Calculated properties

CaCs2Te2 [Ibam, orthorhombic] by r2SCAN meta-GGA → enthalpy of formation -1.50 eV atom⁻¹
TaWSi2C4 [P3m1] by AM05 → enthalpy of formation 0.15 eV atom⁻¹
diyttrium carbide electride by MS0 → enthalpy of formation -0.38 eV atom⁻¹
K2O8SSe [P1, triclinic] by BEEF-vdW → enthalpy of formation -1.25 eV atom⁻¹